Computed values

Formula, Case, Method, Mean length of the stretching bonds [Å]
H/Si(001)-(2×1) (fully covered apart from the reacting sites), "band of the antisymmetric Ge-H stretch of GeH3 bonded to Ge (2 modes per cell) at the reacting site before the step GeH3* → GeH* + H2(g) (at the two atoms of one dimer (Ge-GeH3 and Ge-H)), computational cell 2.4 nm² in area", PBEsol, 1.536